Boltzmann equation in PET-MAD, on a structure that the potential relaxed and DFT didn't gives CdAs2O6 (cadmium metaarsenate) (P-31m, trigonal) (temperature: 300) a coherence fraction κ_C/κ_L at 300 K (MLIP, BTE) of 3 %, a four-phonon scattering rate normalized to the total rate for heat-carrying phonons at 300 K (BTE with MLP force constants) of 5 % and a MFP below which phonons contribute 50% of κ_lat at 300 K (ML potential, BTE) of 27.9 nm.